Calculated properties

α-cristobalite SiO2(101) with a single-silanol density of 4.9 nm⁻², band of the O-H stretch of weakly hydrogen-bonded OH bonded to Si (the lower in wavenumber of 2 such; 2 modes per cell) at the reacting site before the step O-H* + SiMe3(OMe) → O-SiMe2(OMe)* + CH4, cell area 1.6 nm² by r²SCAN+rVV10 (remark: such values missed their lab check in r2SCAN+rVV10; rough for a hydrogen-bonded group) => anharmonic wavenumber estimated from a Morse potential 3499 1/cm
a-HfO2 terminated by OH at an areal density of 6.7 nm⁻², band of the O-H stretch of hydrogen-bonded OH bonded to two Hf (the higher in wavenumber of 2 such; one mode per cell) at the reacting site after the step O-H* + O-HfCl3* → (O)2HfCl2* + HCl (earlier: HfCl4 binds at O-H and loses Cl as HCl), cell area 1.2 nm² by r²SCAN+rVV10 (remark: such values missed their lab check in r2SCAN+rVV10; one small patch, and a learned potential made the glass; the product may have lower forms; rough for a hydrogen-bonded group) => anharmonic wavenumber estimated from a Morse potential 3462 1/cm